In2Sb2Te3SSe2 (space group Pm) was studied in rVV10, where its formation energy equals -0.14 eV/atom.